First-principles data

Task: estimate the r2SCAN+rVV10 on rev-vdW-DF2 geometries result for an ordered monolayer of the phosphonic acid C10H6F17O3P (R-PO(OH)2 → RPO3* + H2, R = 1H,1H,2H,2H-perfluorodecyl) on bare Co(0001) (remark: this kind of calculation missed its lab check).
Answer: coverage Γ of lowest E per molecule (tested at 2.72, 3.17 and 3.81) 3.81 molecules/nm²

Task: estimate the optB88-vdW on rev-vdW-DF2 geometries result for an ordered monolayer of the alcohol C12H26O (R-OH → RO* + H*, R = dodecyl, H* on a surface anion) on bare tetragonal SrTiO3(001), TiO2-ended (remark: this kind of calculation missed its lab check; at one density or more, protons moved, so the layer isn't quite the equation's product).
Answer: preferred areal density based on per-molecule energy (3.3 versus 4.95) 3.30 molecules/nm²

Task: estimate the BEEF-vdW on rev-vdW-DF2 geometries result for an ordered monolayer of the sulfonic acid C6H6O3S (R-SO3H → RSO3* + H*, R = phenyl, H* on a surface anion) on uncovered (110) surface of SnO<sub>2</sub> with the rutile structure (remark: this kind of calculation missed its lab check; sensitive to the slab's thickness; at one density or more, not every molecule is bonded to the surface).
Answer: coverage Γ of lowest E per molecule (tested at 2.33, 3.11 and 4.66) 2.33 molecules/nm²

Task: estimate the r2SCAN+rVV10 on rev-vdW-DF2 geometries result for an ordered monolayer of the phosphonic acid C10H6F17O3P (R-PO(OH)2 → RPO3H* + ½ H2, R = 1H,1H,2H,2H-perfluorodecyl) on pristine Pd(111) (remark: this kind of calculation missed its lab check; r2SCAN+rVV10's magnetism here may be an artefact; at one density or more, without spin, though the layer may be magnetic).
Answer: coverage Γ of lowest E per molecule (tested at 2.54, 3.05 and 3.81) 3.05 molecules/nm²

Q: What does optB88-vdW on rev-vdW-DF2 geometries give for an ordered monolayer of the thiol C18H38S (R-SH → RS* + ½ H2, R = octadecyl) on pristine Ru(0001) (remark: this kind of calculation missed its lab check)?
A: The coverage Γ of lowest E per molecule (tested at 3.97, 4.54 and 5.29) is 3.97 molecules/nm².

Q: What does BEEF-vdW on rev-vdW-DF2 geometries give for an ordered monolayer of the phosphonic acid C8H19O3P (R-PO(OH)2 → RPO3H* + ½ H2, R = octyl) on bare θ-TaN(0001), ending in Ta (remark: this kind of calculation missed its lab check; at one density or more, a head's P has sunk onto the metal, so it's no plain phosphonate; at one density or more, a packing that reacted further is lower, so the layer may not last; at one density or more, a proton has passed between the heads, so the equation gives their average form)?
A: The coverage Γ of lowest E per molecule (tested at 3.36, 3.84 and 4.48) is 3.84 molecules/nm².

Task: estimate the optB88-vdW on rev-vdW-DF2 geometries result for an ordered monolayer of the thiol C6H6S (R-SH → RS* + ½ H2, R = phenyl) on bare WC(0001), ending in W (remark: this kind of calculation missed its lab check; at one density or more, a ring has leant over, and binds through its carbons).
Answer: coverage Γ of lowest E per molecule (tested at 3.42, 3.9 and 4.55) 3.90 molecules/nm²

Task: estimate the optB88-vdW on rev-vdW-DF2 geometries result for an ordered monolayer of the amine C18H39N (R-NH2 → RNH2*, R = octadecyl) on pristine Ni(111) (remark: this kind of calculation missed its lab check).
Answer: coverage Γ of lowest E per molecule (tested at 3.85, 4.81 and 5.5) 4.81 molecules/nm²